Crystal & Space group & System & Theory & Result \\
\hline
NaAcPb₂Se₂S₂ & Imm2 & - & optB88-vdW & V/N 28 Å³/atom \\
ordered Mg₀.₂₅Cd₀.₂₅Zn₀.₅S & P4̄2m & +1% isotropic strain within the (001) plane & PBEsol+D3(BJ) & E(ε) − E(0) 0.757 meV per atom; mean in-plane stress σ∥ (positive = tensile) 0.649 GPa \\